DFT results

amorphous oxide of In and Zn in the atomic ratio 2:1, O atom (bonded to 4 In; 3.96 Å from the defect) at interstitial H (charge -1; as H on metal; nearest metals Zn at 1.7 Å, In at 2.1 Å, In at 3.0 Å, Zn at 3.3 Å and In at 3.9 Å); r²SCAN (remark: not checked against measurements; a learned potential made the glass; usually not the lowest form at this charge; without the cell's charged background, about 0.2 eV higher per unit of positive charge; with the core hole its sign may differ); initial-state oxygen 1s core-electron binding energy minus its mean value in the film without defects: -0.09 eV; ΔE_B(O 1s, initial state) with respect to the same site in the defect-free cell: -0.07 eV
amorphous oxide of In and Zn in the atomic ratio 1:5, O atom (bonded to 2 In and 2 Zn; 3.22 Å from the defect) at an O vacancy holding one H (charge +1; as H on metal; the missing O was bonded to 4 Zn; nearest metals Zn at 1.9 Å, Zn at 2.0 Å, Zn at 2.1 Å, Zn at 2.1 Å and Zn at 3.5 Å); r²SCAN (remark: not checked against measurements; a learned potential made the glass; without the cell's charged background, about 0.2 eV higher per unit of positive charge; with the core hole its sign may differ); initial-state oxygen 1s core-electron binding energy minus its mean value in the film without defects: 0.23 eV; ΔE_B(O 1s, initial state) with respect to the same site in the defect-free cell: 0.11 eV
amorphous InGaZnO4 (cooled at 270 K/ps), O atom (bonded to 2 In and 1 Ga; to 2 In, 1 Ga and 1 Zn without the defect; 3.87 Å from the defect) at interstitial H (charge +1; as a hydroxyl; nearest metals Zn at 2.6 Å, In at 2.6 Å, In at 2.7 Å, Zn at 2.9 Å and Ga at 3.2 Å); r²SCAN (remark: not checked against measurements; a learned potential made the glass; includes a lasting rearrangement of the glass; without the cell's charged background, about 0.2 eV higher per unit of positive charge; with the core hole its sign may differ); initial-state oxygen 1s core-electron binding energy minus its mean value in the film without defects: 0.58 eV; ΔE_B(O 1s, initial state) with respect to the same site in the defect-free cell: -0.06 eV
amorphous oxide of In and Ga in the atomic ratio 2:1, O atom (neighbours Ga at 1.90 Å (which has 3 O), In at 2.19 Å (6 O), In at 2.30 Å (6 O), In at 2.34 Å (5 O); 2.59 Å from the defect) at an O vacancy holding one H (charge +1; as H on metal; the missing O was bonded to 2 In and 1 Ga; nearest metals Ga at 1.9 Å, In at 2.1 Å, In at 2.2 Å, In at 3.4 Å and In at 3.6 Å); r²SCAN (remark: not checked against measurements; a learned potential made the glass; without the cell's charged background, about 0.2 eV higher per unit of positive charge; with the core hole its sign may differ); initial-state oxygen 1s core-electron binding energy minus its mean value in the film without defects: 0.73 eV; ΔE_B(O 1s, initial state) with respect to the same site in the defect-free cell: 0.38 eV
amorphous In2O3, O atom (bonded to 3 In; 2.87 Å from the defect) at two interstitial H from a split H2 (charge 0; as one H on metal and a hydroxyl; the metals nearest to either H are In at 1.9 Å, In at 2.1 Å, In at 2.6 Å, In at 2.6 Å and In at 3.1 Å); r²SCAN (remark: not checked against measurements; a learned potential made the glass; includes a lasting rearrangement of the glass; with the core hole its sign may differ); initial-state oxygen 1s core-electron binding energy minus its mean value in the film without defects: -0.39 eV; ΔE_B(O 1s, initial state) with respect to the same site in the defect-free cell: -0.08 eV
non-crystalline In–Ga–Zn oxide with [In]:[Ga]:[Zn] = 2:1:3, O atom (bonded to 1 In and 3 Zn; 3.11 Å from the defect) at an O vacancy holding one H (charge +1; as H on metal; the missing O was bonded to 1 In, 1 Ga and 1 Zn; nearest metals Zn at 1.9 Å, In at 2.2 Å, In at 3.0 Å, Zn at 3.1 Å and Zn at 3.1 Å); r²SCAN (remark: not checked against measurements; a learned potential made the glass; includes a lasting rearrangement of the glass; without the cell's charged background, about 0.2 eV higher per unit of positive charge; with the core hole its sign may differ); initial-state oxygen 1s core-electron binding energy minus its mean value in the film without defects: 0.09 eV; ΔE_B(O 1s, initial state) with respect to the same site in the defect-free cell: -0.08 eV
amorphous oxide of Ga and Zn in the atomic ratio 2:1, O atom (bonded to 1 Ga and 2 Zn; 2.74 Å from the defect) at an O vacancy with one H 4.1 Å away (charge -1; as H on metal; the missing O was bonded to 2 Ga and 1 Zn; the metals nearest to the vacant site are Zn at 1.3 Å, Ga at 1.4 Å, Ga at 2.5 Å, Ga at 3.3 Å and Ga at 3.7 Å); r²SCAN (remark: not checked against measurements; a learned potential made the glass; metals trap two of the electrons; includes a lasting rearrangement of the glass; without the cell's charged background, about 0.2 eV higher per unit of positive charge; with the core hole its sign may differ); initial-state oxygen 1s core-electron binding energy minus its mean value in the film without defects: -0.56 eV; ΔE_B(O 1s, initial state) with respect to the same site in the defect-free cell: 0.07 eV
amorphous oxide of In and Zn in the atomic ratio 5:1, O atom (bonded to 4 In; 3.00 Å from the defect) at interstitial H (charge -1; as H on metal; nearest metals In at 1.9 Å, In at 1.9 Å, In at 3.1 Å, In at 3.3 Å and Zn at 3.4 Å); r²SCAN (remark: not checked against measurements; a learned potential made the glass; usually not the lowest form at this charge; without the cell's charged background, about 0.2 eV higher per unit of positive charge; with the core hole its sign may differ); initial-state oxygen 1s core-electron binding energy minus its mean value in the film without defects: -0.41 eV; ΔE_B(O 1s, initial state) with respect to the same site in the defect-free cell: -0.17 eV
amorphous In-Zn oxide (In:Zn = 1:2), O atom (neighbours Zn at 1.94 Å (which has 4 O), Zn at 1.95 Å (4 O), Zn at 2.06 Å (4 O), In at 2.07 Å (5 O)), defect-free, quenched sample 6; r²SCAN (remark: not checked against measurements; a learned potential made the glass); initial-state oxygen 1s core-electron binding energy minus its mean value in the film without defects: 0.01 eV
amorphous oxide of Ga and Zn in the atomic ratio 5:1, O atom (bonded to 3 Ga; 3.10 Å from the defect) at an O vacancy (charge +2; the missing O was bonded to 4 Ga; nearest metals Ga at 2.0 Å, Ga at 2.1 Å, Ga at 2.3 Å, Ga at 2.4 Å and Ga at 3.6 Å); r²SCAN (remark: not checked against measurements; a learned potential made the glass; without the cell's charged background, about 0.2 eV higher per unit of positive charge; with the core hole its sign may differ); initial-state oxygen 1s core-electron binding energy minus its mean value in the film without defects: -0.17 eV; ΔE_B(O 1s, initial state) with respect to the same site in the defect-free cell: 0.06 eV
non-crystalline In–Ga–Zn oxide with [In]:[Ga]:[Zn] = 1:3:2, O atom (bonded to 1 In and 2 Ga; 3.94 Å from the defect) at interstitial H (charge +1; as a hydroxyl; nearest metals Ga at 2.5 Å, Ga at 2.5 Å, Ga at 3.3 Å, Zn at 3.4 Å and Ga at 3.5 Å); r²SCAN (remark: not checked against measurements; a learned potential made the glass; without the cell's charged background, about 0.2 eV higher per unit of positive charge; with the core hole its sign may differ); initial-state oxygen 1s core-electron binding energy minus its mean value in the film without defects: 0.21 eV; ΔE_B(O 1s, initial state) with respect to the same site in the defect-free cell: 0.27 eV
amorphous In-Ga-Zn oxide (In:Ga:Zn = 1:3:6), O atom (bonded to 1 In, 1 Ga and 2 Zn; 2.79 Å from the defect) at interstitial H (charge -1; as H on metal; nearest metals In at 1.8 Å, Zn at 1.9 Å, Zn at 2.5 Å, Zn at 3.0 Å and Zn at 3.0 Å); r²SCAN (remark: not checked against measurements; a learned potential made the glass; usually not the lowest form at this charge; without the cell's charged background, about 0.2 eV higher per unit of positive charge; with the core hole its sign may differ); initial-state oxygen 1s core-electron binding energy minus its mean value in the film without defects: -0.06 eV; ΔE_B(O 1s, initial state) with respect to the same site in the defect-free cell: -0.05 eV